According to SevenNet-0 (machine-learned potential), Sc9B3InSn2 (P-3m1) has a Hill shear modulus of 14.50 GPa, a Hill Young's modulus EH of 40.94 GPa, an ω_max(Γ) of the simulation cell of 496.1 1/cm, an E_mix (ref. Sc3BIn and Sc3BSn, both Pm-3m) of 2.734 meV atom⁻¹, a Voigt-Reuss-Hill Poisson ratio ν_VRH of 0.412 and a polycrystalline longitudinal sound velocity of 4.763 km/s.
At the HSEsol level, a neutral missing S atom (next to 3 Hf) in a sheet of ZrHf2S6 (27-atom cell) shows a conduction band minimum below the vacuum level of 4.8 eV.
At the PET-OMat-S (machine-learned potential) level, a Fe-on-Cu substitution in CuAl2 (P-3m1) (1 in 9) shows a substitution energy of 0.1 eV.
According to DFT (PBE), a neutral Li interstitial in MgZnO2 (R-3m) (28-atom cell, from the pure elements) (remark: doubtful: it includes the strain energy of another functional's geometry) has a formation energy E_f of 3.1 eV.